DFT results

Formula & Symmetry & Case & Method & Result & observed \\
\hline
Bi2Cs2O5 & Imma, orthorhombic & - & r2SCAN & volume 19 Å³/atom & - \\
B3 magnesium selenide & - & start: r²SCAN & GW (G₀W₀@r²SCAN) & calculated band gap 4.6 eV & band gap = 4.0 eV (zincblende) \\
BiPd12Y3(114) & P4/mmm, tetragonal & slab: large & r2SCAN & adsorption energy of C by r2SCAN 2.04 eV & - \\
PrSiI & P-3m1, trigonal & - & rev-vdW-DF2 & volume 30 Å³/atom & - \\
RhNb8(211) & I4/mmm, tetragonal & - & r2SCAN & work function 3.9 eV & - \\
Be3Co & Immm, orthorhombic & - & r2SCAN & density 4.40 g/cm³; energy above competing phases -43 meV/atom; cohesive energy 4.26 eV/atom; states at Fermi level 0.17 per eV per atom & - \\
Cd5TeS4 & I-4 & carriers: holes & HSE06 with spin-orbit coupling where it matters, averaged at 300 K, over all directions & mean hole mass in HSE06 1.02 mₑ & - \\
CaGeF6(100) & Fm-3m, cubic & - & r2SCAN & ionization energy 9.6 eV & - \\